DFT (PBEsol) gives Ga1 H5 Sr1 [P21] a mean bond length between the Sr site and its 11 nearest neighbours of 2.571 Å.